First-principles data

formula; symmetry; system; functional; remark; result
trigonal MgTiCu2Ga2; P-3m1, trigonal; -; PBEsol+DMFT; -; "largest lasting moment of a d shell in the paramagnet 0.126 μB; largest instantaneous moment of a d shell 1.666 μB; mass enhancement of the quasiparticles 1.120"
tetragonal HfCr2N; P4/nmm, tetragonal; -; PBEsol+DMFT; -; "largest lasting moment of a d shell in the paramagnet 0.321 μB; largest instantaneous moment of a d shell 2.048 μB; mass enhancement of the quasiparticles 1.426"
trigonal TiZr3SSe7; P3m1, trigonal; -0.5% isotropic strain within the (0001) plane; PBEsol+DMFT; -; "largest lasting moment of a d shell in the paramagnet 0.071 μB; largest instantaneous moment of a d shell 1.442 μB"
tetragonal FeBe3; P4/mmm, tetragonal; uniaxially strained by -1.6% along [110]; PBEsol+DMFT; not the ground state; "largest lasting moment of a d shell in the paramagnet 0.756 μB; largest instantaneous moment of a d shell 1.661 μB; mass enhancement of the quasiparticles 2.300"
Nb4GeSn3; P-43m; -; PBEsol+DMFT; -; "largest lasting moment of a d shell in the paramagnet 0.452 μB; largest instantaneous moment of a d shell 1.852 μB; mass enhancement of the quasiparticles 1.327"
rhombohedral Ta4Mo; R-3m, rhombohedral; -; PBEsol+DMFT; -; "largest lasting moment of a d shell in the paramagnet 0.081 μB; largest instantaneous moment of a d shell 1.717 μB; mass enhancement of the quasiparticles 1.015"
HfCo2Ga; Fm-3m; -1% uniaxial strain along [111]; PBEsol+DMFT; -; "largest lasting moment of a d shell in the paramagnet 0.392 μB; largest instantaneous moment of a d shell 1.433 μB; mass enhancement of the quasiparticles 1.772"
tetragonal AgCo7; P4/mmm, tetragonal; -; PBEsol+DMFT; -; "largest lasting moment of a d shell in the paramagnet 1.174 μB; largest instantaneous moment of a d shell 1.734 μB; mass enhancement of the quasiparticles 2.897"
MnFe2In; Fm-3m; -; PBEsol+DMFT; -; "largest lasting moment of a d shell in the paramagnet 2.902 μB; largest instantaneous moment of a d shell 3.212 μB"
beta1-V2H; -; -; PBEsol+DMFT; -; "largest lasting moment of a d shell in the paramagnet 0.209 μB; largest instantaneous moment of a d shell 1.862 μB; mass enhancement of the quasiparticles 1.294"
rhombohedral NiPt3; R-3m, rhombohedral; -; PBEsol+DMFT; -; "largest lasting moment of a d shell in the paramagnet 0.454 μB; largest instantaneous moment of a d shell 1.072 μB; mass enhancement of the quasiparticles 1.720"
cubic ZrWMo2; Fm-3m, cubic; -; PBEsol+DMFT; -; "largest lasting moment of a d shell in the paramagnet 0.050 μB; largest instantaneous moment of a d shell 1.748 μB; mass enhancement of the quasiparticles 1.068"
D019 Fe3Ga; -; uniaxially strained by +1.6% along [0001]; PBEsol+DMFT; -; "largest lasting moment of a d shell in the paramagnet 1.514 μB; largest instantaneous moment of a d shell 2.206 μB; mass enhancement of the quasiparticles 3.897"
orthorhombic Mn3Mo; Immm, orthorhombic; -1.6% isotropic strain within the (001) plane; PBEsol+DMFT; -; "largest lasting moment of a d shell in the paramagnet 1.409 μB; largest instantaneous moment of a d shell 2.383 μB; mass enhancement of the quasiparticles 2.605"
orthorhombic NbV2Si6; C222, orthorhombic; -; PBEsol+DMFT; -; "largest lasting moment of a d shell in the paramagnet 0.210 μB; largest instantaneous moment of a d shell 1.842 μB; mass enhancement of the quasiparticles 1.182"
Hf3ZrTi2N6; P-6m2; -; PBEsol+DMFT; -; "largest lasting moment of a d shell in the paramagnet 0.061 μB; largest instantaneous moment of a d shell 1.401 μB; mass enhancement of the quasiparticles 1.063"
L12 CrPd3; Pm-3m; -; PBEsol+DMFT; not the ground state; "largest lasting moment of a d shell in the paramagnet 4.285 μB; largest instantaneous moment of a d shell 4.380 μB"
Li3NbSe2Te2; Cmm2; -; PBEsol+DMFT; -; "largest lasting moment of a d shell in the paramagnet 0.064 μB; largest instantaneous moment of a d shell 1.691 μB"
Ti3Te4; R-3m; -; PBEsol+DMFT; -; "largest lasting moment of a d shell in the paramagnet 1.329 μB; largest instantaneous moment of a d shell 2.011 μB; mass enhancement of the quasiparticles 1.920"
In2CuO4; I4/mmm; -; PBEsol+DMFT; -; "largest lasting moment of a d shell in the paramagnet 0.469 μB; largest instantaneous moment of a d shell 0.891 μB; mass enhancement of the quasiparticles 3.720"
CaCuRuGe2; I-4m2; -; PBEsol+DMFT; -; "largest lasting moment of a d shell in the paramagnet 0.138 μB; largest instantaneous moment of a d shell 1.444 μB; mass enhancement of the quasiparticles 1.107"
cubic Ti3Ga; Pm-3m, cubic; -; PBEsol+DMFT; -; "largest lasting moment of a d shell in the paramagnet 0.216 μB; largest instantaneous moment of a d shell 1.672 μB; mass enhancement of the quasiparticles 1.258"
orthorhombic MnCo2Sn3; Cmmm, orthorhombic; -1% isotropic strain within the (100) plane; PBEsol+DMFT; -; "largest lasting moment of a d shell in the paramagnet 3.010 μB; largest instantaneous moment of a d shell 3.250 μB"
YNi3Cu2; P6/mmm; -; PBEsol+DMFT; -; "largest lasting moment of a d shell in the paramagnet 0.112 μB; largest instantaneous moment of a d shell 1.000 μB; mass enhancement of the quasiparticles 1.477"
rhombohedral V2AlC; R-3m, rhombohedral; -; PBEsol+DMFT; -; "largest lasting moment of a d shell in the paramagnet 0.219 μB; largest instantaneous moment of a d shell 1.801 μB; mass enhancement of the quasiparticles 1.247"
tetragonal Pd2AgSn; P4/mmm, tetragonal; in the Au2AgSn lattice; PBEsol+DMFT; -; "largest lasting moment of a d shell in the paramagnet 0.017 μB; largest instantaneous moment of a d shell 0.636 μB; mass enhancement of the quasiparticles 1.017"
hexagonal RuRh; P-6m2, hexagonal; -; PBEsol+DMFT; -; "largest lasting moment of a d shell in the paramagnet 0.150 μB; largest instantaneous moment of a d shell 1.617 μB; mass enhancement of the quasiparticles 1.213"
rhombohedral LiFe2IO6; R3, rhombohedral; -; PBEsol+DMFT; -; "largest lasting moment of a d shell in the paramagnet 4.702 μB; largest instantaneous moment of a d shell 4.730 μB"
Ti2WAl9; Fmmm; -; PBEsol+DMFT; -; "largest lasting moment of a d shell in the paramagnet 0.165 μB; largest instantaneous moment of a d shell 1.650 μB; mass enhancement of the quasiparticles 1.126"
hexagonal Ti2ZnN; P63/mmc, hexagonal; -; PBEsol+DMFT; -; "largest lasting moment of a d shell in the paramagnet 0.104 μB; largest instantaneous moment of a d shell 1.574 μB; mass enhancement of the quasiparticles 1.178"
tetragonal ZrNi2Si2; I4/mmm, tetragonal; -; PBEsol+DMFT; -; "largest lasting moment of a d shell in the paramagnet 0.054 μB; largest instantaneous moment of a d shell 0.966 μB; mass enhancement of the quasiparticles 1.143"
orthorhombic W2TaNbC4; Pmmm, orthorhombic; in the Ti2TaNbC4 lattice; PBEsol+DMFT; -; "largest lasting moment of a d shell in the paramagnet 0.017 μB; largest instantaneous moment of a d shell 1.645 μB; mass enhancement of the quasiparticles 1.013"